MoTa3Se8 [Imm2, #44], ε_[100] = +0.5%, uniaxial by r2SCAN+D3(BJ) -> density of states N(E) averaged over approximately E_F ± 0.4 eV 0.558 states/eV per atom, E_strained − E_unstrained 0.236 meV atom⁻¹, σ (uniaxial, tension positive) 0.753 GPa
CoOs4Hf5 [P4/mmm, #123] by HSE06 -> ΔE_f -0.69 eV per atom
In3Ga4BP8 [P3m1] by MS-PBEl (remark: doubtful: it includes the strain energy of another functional's geometry) -> ΔE_f -0.16 eV per atom
SnSi5N8 [Pm, #6], +2.25% shear deformation between [010] and [001] by HSE06 -> calculated direct gap E_g,dir 4.819 eV, median optical transition energy 11.13 eV, E_strained − E_unstrained 1.641 meV atom⁻¹, shear component of the stress tensor 2.069 GPa
Fe2Mn2Sc4Si3Ge [Pm, #6], +1.5% (010) biaxial strain by r²SCAN -> longest Ge bond length in the first coordination shell 2.806 Å, ε_zz (z normal to the (010) plane) -1.514 %
CaGe2O5 [P-1, #2], -2.25% (001) biaxial strain by HSE06 -> longest O bond length in the first coordination shell 1.950 Å, ε_zz (z normal to the (001) plane) 1.415 %
monoclinic ZrO2 by PBEsol (remark: doubtful) -> hole effective mass (harmonic mean over directions) 2.732 m0
AlCu3Ni3Rh [R3m, #160] by PBEsol -> density of states N(E) averaged over approximately E_F ± 0.2 eV 0.799 states/eV per atom